First-principles data

cubic BN, chromium atom occupying a boron lattice site (Cr_B), charge 0, spin 3/2, about C2v symmetry, nucleus: Cr with 4 N at 1.81 to 1.82 Å, part of the defect and with the most spin | r²SCAN on HSE06 geometries (remark: transition-metal guests' couplings missed their lab check; the orbital term is left out, and may be large; in a test radical the isotropic part was over 25% off the all-electron value) | ⁵³Cr dipolar hyperfine coupling A_dip (A∥ = A_iso + 2A_dip) 4.68 MHz